DFT results

At the PET-OMat-S (machine-learned potential) level, SrCa₃Pt₂Pd (#166) (25% unlike-species pairs, R3̄m ordering) shows a relative energy vs. the R3m ordering with 50% heteroatomic pairs of 14.65 meV atom⁻¹.